Simulation summary

In2O3 in the amorphous state, O atom (bonded to 3 In; 3.70 Å from the defect) at an O vacancy (charge 0; the missing O was bonded to 3 In; nearest metals In at 1.7 Å, In at 2.0 Å, In at 2.6 Å, In at 3.8 Å and In at 3.8 Å) by r2SCAN (remark: such values missed their lab check; a learned potential made the glass; it may ionize in a larger cell) -> quadrupole coupling C_Q of ¹⁷O 5.02 MHz, field-gradient asymmetry η 0.35
tetragonal (P42/nmc) HfO2 co-doped with La on 3.12% and Gd on 3.12% of the cation sites, with compensating vacancies on 1.56% of the O sites, 0 GPa, Hf30LaGdO63 quasirandom supercell, single configuration by r2SCAN (remark: the same calculation in r2SCAN+rVV10 missed its lab check; the tetragonal cell is distorted, and is tetragonal only on average) -> mean static permittivity (at fixed strain) 30.8, lowest principal static permittivity (at fixed strain) 21.9, middle principal static permittivity (at fixed strain) 31.9, highest principal static permittivity (at fixed strain) 38.6
hexagonal Pt2B (P6_3/mmc, No. 194), relaxed using the r2SCAN functional by r²SCAN + spin-orbit coupling (remark: the lattice has imaginary phonons at 295 K in one or more functionals) -> product ρλ of resistivity and mean free path (constant mean free path, along a) 8.70 ×10⁻¹⁶ Ω m², product ρλ of resistivity and mean free path (constant mean free path, along c) 11.7 ×10⁻¹⁶ Ω m², product ρλ of resistivity and mean free path (constant mean free path, from the conductivity's mean over directions) 9.51 ×10⁻¹⁶ Ω m²
Al(111) with 1/4 ML of substitutional Ta in the topmost layer by r²SCAN+rVV10 (remark: the added element's arrangement is assumed) -> d-band centre of top-layer Ta relative to the Fermi level 0.43 eV
amorphous organosilicate dielectric (SiCOH) averaging 0.33 methyl groups per silicon atom (simulated as Si30C10O55H30), reaction Si-CH3 + NH3 → Si-NH2 + CH4 of one molecule with one Si-CH3 bond, one typical bond, r = 1.83 Å, θ(Si–C–X) = 108°/112°/113°, nearest neighbors of attacked Si: 3 O and 1 C, of leaving C: 3 H and 1 Si by rev-vdW-DF2 on r²SCAN+rVV10 geometries (remark: barely checked against measurements; the glass is a bond-switching model; probably about 0.2 eV too low, to judge by coupled cluster on molecules) -> transition-state energy (relative to the free gas and the empty glass) 1.98 eV, activation barrier (from the molecule's lowest state beside the bond) 2.17 eV
reaction SiF* + H* → HF* + Si* on Si-terminated hexagonal MoSi2(10-11) by harmonic transition-state theory on optB88-vdW//rev-vdW-DF2 (remark: the same calculation in rev-vdW-DF2 missed its lab check on barriers) -> log10 of the forward rate constant in s⁻¹ (200 °C, per site at unit coverages) -7.5, log10 of the forward rate constant in s⁻¹ (300 °C, per site at unit coverages) -3.8, log10 of the forward rate constant in s⁻¹ (400 °C, per site at unit coverages) -1.3, log10 of the backward rate constant in s⁻¹ (300 °C, per site at unit coverages) 8.6
non-crystalline Ga-Zn oxide of metal composition Ga:Zn = 2:1, O atom (bonded to 2 Ga and 1 Zn at 1.79 to 2.05 Å), quenched sample no. 2, free of defects by LAK on r²SCAN geometries (remark: such values missed their lab check; a learned potential made the glass) -> quadrupole coupling C_Q of ¹⁷O 4.60 MHz
gas-phase dissociative electron attachment e⁻ + AlCpMe2 → AlMe2⁻ + Cp by CCSD(T)//ωB97X-D3(BJ) (remark: not checked against measurements) -> thermochemical threshold energy at 0 K 2.44 eV
Y,Gd-codoped polar orthorhombic (Pca2_1) Hf0.5Zr0.5O2 with Y on 6.25% and Gd on 6.25% of the cation sites and compensating vacancies on 3.12% of the O sites, cell and ions relaxed to zero stress, single Hf14Zr14Y2Gd2O62 SQS cell, single-domain state, 1 along the long axis, 3 along P measured from the fluorite phase by r2SCAN (remark: not checked against measurements) -> piezoelectric constant e33 -0.65 C/m², piezoelectric constant e31 -0.44 C/m², piezoelectric constant e32 -1.15 C/m², piezoelectric constant e15 0.11 C/m², piezoelectric constant e24 0.69 C/m²
amorphous In-Ga-Zn oxide (In:Ga:Zn = 5:1:3), O atom (bonded to 4 In at 2.12 to 2.19 Å), defect-free, quenched sample 4 by LAK on r²SCAN geometries (remark: such values missed their lab check; a learned potential made the glass) -> quadrupole coupling C_Q of ¹⁷O 2.48 MHz
acid dissociation [VO(OH)2(H2O)2] ⇌ [VO(OH)3(H2O)]⁻ + H⁺ in water by ωB97M-V/SMD//B3LYP-D4 with 12 explicit outer waters (remark: this method missed its lab check; the method's mean absolute error on like measurements is 1.6 log units) -> pKa at 25 °C 6.9, standard Gibbs energy of reaction at 25 °C 39.5 kJ/mol
splitting of the Zr–N bond of Zr(OH)3-NH2 (a molecular model of the oxidised surface of zirconium nitride) on reaction with HF in water, 1 M etchant, 3 more waters treated explicitly, bond from the metal to the incoming group forms first by r²SCAN-D4/SMD//B3LYP-D4 (remark: this method missed its lab check; the metal has fewer neighbors than in many solids, so may react far more easily than its film; the metal may hold too few waters; ωB97M-V's barriers on metals are below measured ones) -> Gibbs energy barrier at 25 °C (largest rise from the reactants or any minimum reached first) 45.2 kJ/mol, log10 of the Eyring rate per bond in s⁻¹ (25 °C, 1 mol/L of etchant) 4.9
gas-phase dissociative ionization e⁻ + AsMe2(iPr) → AsMe2⁺ + iPr + 2 e⁻ by B2GP-PLYP-D3(BJ)//ωB97X-D3(BJ) (remark: not checked against measurements) -> thermochemical threshold energy at 0 K 10.33 eV
reaction Ru(C2H5)Cp(CO)2* + H* → Ru(C2H5)(CO)2* + CpH* on Ru(10-15) by r²SCAN+rVV10//rev-vdW-DF2 (remark: this method puts whole depositions too far uphill) -> reaction energy (each species adsorbed separately) -1.54 eV
amorphous In-Ga-Zn oxide (In:Ga:Zn = 2:3:1), In atom (bonded to 6 O; 2.81 Å from the defect) at interstitial H (charge +1; as a hydroxyl; nearest metals Ga at 2.6 Å, In at 2.6 Å, Ga at 2.7 Å, In at 2.8 Å and In at 3.0 Å) by LAK on r²SCAN geometries (remark: such values missed their lab check, which had only other elements; a learned potential made the glass) -> quadrupole coupling C_Q of ¹¹⁵In 343 MHz
In-Ga-Zn oxide (amorphous, 3:1:2 metal atomic ratio), In atom (bonded to 5 O; 3.40 Å from the defect) at interstitial H (charge -1; as H on metal; nearest metals Zn at 1.7 Å, Ga at 1.8 Å, In at 2.6 Å, Ga at 3.2 Å and Zn at 3.2 Å) by r2SCAN (remark: not checked against measurements; a learned potential made the glass; usually not the lowest form at this charge; without the cell's charged background, about 0.2 eV higher per unit of positive charge; with the core hole its sign may differ) -> initial-state In 1s binding-energy shift (relative to its element's mean in the defect-free film) -0.15 eV, initial-state In 1s binding-energy shift (relative to the same atom without the defect) -0.14 eV
α-alumina (R-3c, No. 167), cobalt on the aluminum site (Co_Al), defect charge -1, spin magnetic moment 3 μB by HSE06 -> on-site force constant of Co (softest direction) 13.0 eV/Å², on-site force constant of Co (intermediate direction) 19.6 eV/Å², on-site force constant of Co (stiffest direction) 19.6 eV/Å²
a proton bound to O at the 180° domain wall on (100) in tetragonal PbTiO3, with a and b clamped to SrTiO3, charge +1, defect at (0.5, 0, 0.5) of the non-polar parent's cell, one defect per 65 Å² of wall, wall moving held flat by LDA on r²SCAN+rVV10 geometries (remark: not checked against measurements; uncorrected for its images' field, which can attract the wall; may not be converged with the cell's length) -> barrier for the wall to step through the defect (easier direction) 0.441 eV, barrier for the wall to step through the defect (harder direction) 0.443 eV, highest overall climb for the wall to pass the defect (easier direction) 0.615 eV, highest overall climb for the wall to pass the defect (harder direction) 0.618 eV
the gas-phase dissociation GeF4(py)⁺ (in loosely held pieces) → GeF4 + pyridine⁺, py: pyridine by ωB97M-V//ωB97X-D3(BJ) (remark: not checked against measurements) -> dissociation energy at 0 K 0.15 eV
InGaZnO4 in the amorphous state, O atom (bonded to 3 In; 3.20 Å from the defect) at an O vacancy (charge +2; the missing O was bonded to 2 In and 1 Ga; nearest metals In at 2.3 Å, Ga at 2.9 Å, In at 3.0 Å, Ga at 3.7 Å and Ga at 3.8 Å) by r2SCAN (remark: not checked against measurements; a learned potential made the glass; without the cell's charged background, about 0.2 eV higher per unit of positive charge; with the core hole its sign may differ) -> initial-state O 1s binding-energy shift (relative to its element's mean in the defect-free film) -0.48 eV, initial-state O 1s binding-energy shift (relative to the same atom without the defect) 0.05 eV
adsorbed C2H4 on Co/Si-terminated CoSi2(110) by rev-vdW-DF2 -> zero-point energy change on adsorption 0.06 eV, net Bader charge on the adsorbate -1.17 e, work function change on adsorption (one adsorbate per 1.21 nm²) -0.28 eV, highest harmonic wavenumber of the adsorbate 2976 cm-1
isolated Mo adatom on Co(0001) whose top layer contains Cr at a fraction of 1/4 by transition-state theory on RPBE (remark: not checked against measurements; the added element's arrangement is assumed) -> rate per path of hopping in the easiest direction (25 °C) 18000 s⁻¹, rate per path of hopping in the easiest direction (100 °C) 860000 s⁻¹, rate per path of hopping in the easiest direction (250 °C) 7e+07 s⁻¹, rate per path of hopping in the easiest direction (400 °C) 8e+08 s⁻¹
Si0.5Ge0.5(100)-(2×1), with one H on each dimer atom, surface Si atom (bonded to 3 Ge, and to C of the adsorbate; level with the adsorbate-free surface's top heavy atom) beside reacted CH2 (turned into CH3 (with H from the slab, on Si)), coverage 0.82 per nm² by r²SCAN ΔSCF on r²SCAN+rVV10 geometries (remark: one random arrangement of the alloy; other products may be lower) -> core-level Si 2p3/2 binding energy (from the vacuum level of the adsorbate-free surface, calibrated to one measured line) 104.20 eV, core-level Si 2p3/2 binding-energy shift (relative to the substrate's own line) 0.25 eV, initial-state part of the Si 2p3/2 shift (relative to the substrate's own line) 0.05 eV, final-state (screening) part of the Si 2p3/2 shift (relative to the substrate's own line) 0.20 eV
the aqueous conversion of [MoF4(H2O)2] (octahedral, triplet) to [MoF4(H2O)3] (capped octahedral, triplet), balanced by liquid water by PBE0-D3(BJ)/SMD//B3LYP-D4 with no outer waters (remark: not checked against measurements; a structure keeps a stray imaginary mode) -> standard Gibbs energy change at 25 °C 25.8 kJ/mol
polar orthorhombic Pca2₁ HfO2 with Y on an Hf site paired with a vacant O site at the 180° domain wall on (010), wall without tetragonal-mode reversal or polar-layer shift, moving with O kept inside its metal tetrahedron, one q = +1 complex per 53 Å² of wall, located at (0, 0, 0) and (-0.25, -0.25, 0.25) in the non-polar parent cell, 3-fold O site by LDA on r²SCAN+rVV10 geometries (remark: not checked against measurements) -> barrier for the same area of wall without the defect 0.191 eV
gaseous Sb(nPr)Cl2 by PBE0-D3(BJ) -> dipole moment 3.46 D, HOMO energy -7.37 eV, theoretical HOMO-LUMO gap 5.84 eV, zero-point energy 252.0 kJ/mol, standard entropy at 298 K 411 J/(mol K), harmonic wavenumber of the strongest infrared band 351 cm-1
H2O2 adsorption on NH2- and H-covered Si(100)-2×1, one NH2 and one H per dimer, all NH2 on the same side of the row, molecular adsorption, coverage 0.85 nm⁻² by HSE06-D3//r²SCAN+rVV10 (remark: not checked against measurements; at best metastable, as a reacted form is lower in r2SCAN+rVV10) -> adsorption energy (negative if bound) -0.60 eV
amorphous In-Ga oxide (In:Ga = 1:5), Ga atom (neighbours O at 1.88, 1.94, 1.95 and 2.31 Å; nearest metal In at 2.93 Å; 1.95 Å from the defect) with the most spin in its sphere at an O vacancy holding one H (charge 0; as H on metal; the missing O was bonded to 1 In and 2 Ga; nearest metals Ga at 1.9 Å, In at 2.1 Å, Ga at 2.1 Å, Ga at 3.1 Å and Ga at 3.6 Å) by HSE06 on r²SCAN geometries (remark: a learned potential made the glass; this form is never the stable one in HSE06) -> net s spin on the atom (in its PAW sphere) 0.117 electrons, net p spin on the atom (in its PAW sphere) 0.087 electrons, net d spin on the atom (in its PAW sphere) 0.010 electrons
cubic nickel monoaluminide (Pm-3m, No. 221), Cr substituting for Al at the (112) antiphase boundary, rigid-body shift (1/2)[11-1] by PBEsol on r²SCAN geometries (remark: not checked against measurements) -> segregation energy (on the site nearest the fault plane, negative if bound) -0.276 eV
In-Ga-Zn oxide (amorphous, 1:1:2 metal atomic ratio), O atom (neighbours Zn at 1.88 Å (which has 3 O), Zn at 2.02 Å (4 O), In at 2.18 Å (5 O), Zn at 2.19 Å (4 O); 2.6 Å from the defect) at an O vacancy (charge +1; the missing O was bonded to 2 In and 2 Zn; nearest metals In at 2.0 Å, Zn at 2.0 Å, In at 2.5 Å, Zn at 2.6 Å and Zn at 3.5 Å) by r2SCAN (remark: not checked against measurements; a learned potential made the glass; this form is never the stable one in HSE06) -> isotropic ¹⁷O hyperfine coupling -23.1 MHz, principal ¹⁷O hyperfine value (smallest in size) -15.3 MHz, principal ¹⁷O hyperfine value (middle in size) -15.4 MHz, principal ¹⁷O hyperfine value (largest in size) -38.6 MHz
Mo(110), with half a layer of O in threefold hollows (2×1), O atom (bonded to H and C; donating an H bond to O) of intact adsorbed tBuCOOH, coverage 0.89 per nm² by r²SCAN on r²SCAN+rVV10 geometries -> Bader charge of O (ground state) -1.22 e, Bader charge of O (with the core hole, counting its charge) -0.74 e, adsorbate's gain of Bader electrons with the core hole (which overstates the charge transfer) 0.59
gaseous SiMe3(OAc), name: (acetato)trimethylsilane by ωB97M-V//ωB97X-D3(BJ) -> change in the cation's energy on relaxing from the neutral's geometry -1.15 eV